Task: estimate the PBE result for Mn3BiO8 in R-3m.
Answer: net magnetization 0.7 μB/atom

Q: What does PBE give for hexagonal delafossite CuScO2?
A: The calculated band gap Eg is 2.4 eV.
Experiment gives CuScO2 (phase not stated) an optical gap of 3.3 eV.

Q: What does PBE give for SrCaHf2O6 in P4/mmm (remark: doubtful)?
A: The formation energy is -3.3 eV atom⁻¹.

Task: estimate the LDA result for Mg4CdZnO6 in #164 (+2% uniaxial strain along [11-20]).
Answer: calculated min. direct gap 1.974 eV

Q: What does PW91 give for Ti4C3N in #221?
A: The K0 is 261 GPa.

Task: estimate the LDA result for ordered Rb0.5Na0.5PbCl3 in #123 (at 3 GPa).
Answer: calculated min. direct gap 1.230 eV

Task: estimate the GW (G0W0 from PBEsol) result for BaTiO3 in #38.
Answer: calculated min. direct gap 4.572 eV
Measurements on BaTiO3 (tetragonal, P4mm) find a smallest direct gap of 3.13 eV (single crystal, 298 K, from k^2 extrapolation, optical absorption edge).

Task: estimate the r2SCAN result for rock-salt InSb in Fm-3m.
Answer: mean density of states in a window of roughly ±0.2 eV centred on EF 0.607 states/eV per atom and mean Fermi velocity ⟨vF⟩ 9.860 10⁵ m/s

Q: What does PBEsol give for Ba3Zr3In2N2 in P-4m2?
A: The V/N is 24 Å³ per atom.

Q: What does rSCAN give for rock-salt HgTe (started as rocksalt) (remark: doubtful)?
A: The energy per atom referenced to the P3121 structure is -5.91 meV atom⁻¹.

Q: What does rev-vdW-DF2 give for a sheet of V3SSe2Te3 (on the lattice of Pt3SSe2Te3) (remark: doubtful)?
A: The work function φ is 5.4 eV.

Task: estimate the r2SCAN result for InGaPAs in P3m1 (-2.4% biaxial strain in the (0001) plane).
Answer: calculated band gap Eg 0.3 eV

Task: estimate the r2SCAN result for TaCu2 in #227 (remark: doubtful: it includes the strain energy of another functional's geometry).
Answer: formation energy 0.2 eV atom⁻¹

Task: estimate the PBE+D3(BJ) result for MoReS2Se2 in #156.
Answer: formation energy -0.5 eV atom⁻¹

Q: What does revPBE+D3(BJ) give for CaSbBr in #69?
A: The V/N is 28 Å³ per atom.

Q: What does MACE-MPA-0 (machine-learned potential) give for Ti2CN in #65?
A: The V/N is 10 Å³ per atom.